Calculated properties

* V2O5 (space group I4/mmm): RPBE formation energy -2.06 eV/atom [lab value: V2O5 (Pmmn): formation enthalpy -373 kcal/mol (298 K)]
* CsCl-type WTa: PBEsol formation energy -0.10 eV/atom